Calculated properties

## interstitial B at the (103)[010] symmetric tilt grain boundary in C11b WSi2, one solute atom per 1.00 nm²
r²SCAN results
remark: not checked against measurements
segregation energy at the most stable site, relative to an interstitial site in bulk WSi2 (negative = favourable): -1.84 eV